Calculated properties

With AM05, we obtain for ZrHfCN (P-6m2, no. 187) (biaxial ε∥ = -3%, (0001) plane) a calculated VBM–CBM gap of 0.00 eV.

With LDA, we obtain for Ge2Al2O5 (P-3m1) (remark: doubtful: the gap is so narrow that the bands may be crossed or inverted) a calculated VBM–CBM gap of 0.05 eV.